Computed values

| Crystal | Case | Method | Remark | Infrared intensity (per cell, summed over both in-plane directions) [km/mol] |
|---|---|---|---|---|
| low-cristobalite SiO2(101) (single-silanol coverage: 4.9 nm⁻²) | band of the bend of OH bonded to Si (mixed with the Si-O stretch of OH bonded to Si; motion of the slab's own bonds; the higher in wavenumber of 2 such; one mode per cell) at the reacting site after the step O-SiMe3* + [AlMe2(OiPr)]2 → O-Al2Me3(OiPr)2* + SiMe4 (earlier: SiMe3(NMe2) binds at O-H and loses NMe2 as HNMe2), 1.6 nm² cell | DFT (PBEsol) | not checked against measurements; the product may have lower forms; rough, from few k-points | 100 |